Calculated properties

a parallel bilayer of MgBr2 in AbC BcA stacking, sites lettered from the bottom, anions in capitals by r2SCAN+rVV10 (remark: not checked against measurements; the conduction edge is a shallow state that may depend on the vacuum's width) -> CBM energy at the Γ point referenced to the top-surface vacuum level -2.197 eV, layer-projected weight of the conduction band minimum (CBM) on layer 1 from the bottom 50 %, layer-projected weight of the conduction band minimum (CBM) on layer 2 from the bottom 50 %
5-layer MoSe2 slab in AbA CaC AbA BcB CaC registry, stacking written from the bottom layer up, anion sites capitalized by rev-vdW-DF2 with spin-orbit coupling (remark: not checked against measurements) -> energy of the conduction band bottom at 0.56 of the Γ-to-K line with the top-side vacuum level set to zero -4.431 eV, layer-projected weight of the conduction band minimum (CBM) on layer 1 from the bottom 14 %, layer-projected weight of the conduction band minimum (CBM) on layer 2 from the bottom 42 %, layer-projected weight of the conduction band minimum (CBM) on layer 3 from the bottom 30 %, layer-projected weight of the conduction band minimum (CBM) on layer 4 from the bottom 12 %, layer-projected weight of the conduction band minimum (CBM) on layer 5 from the bottom 2 %